Computed values

Task: estimate the HSE06 hybrid DFT result for VScO3 (No. 161).
Answer: V/N 11 Å3/atom

Task: estimate the vdW-DF3-opt2 result for Mo3STe5 (No. 156).
Answer: V/N 24 Å3/atom